Computed values

Calculations on Ga on Mo's site in free-standing monolayer 2H-MoS2 with rev-vdW-DF2 (remark: such values missed their lab check) yield a transition level above valence band (-1/-2) of 1.87 eV, a transition level below conduction band (-1/-2) of -0.15 eV and a transition level relative to the vacuum level (-1/-2) of -4.29 eV.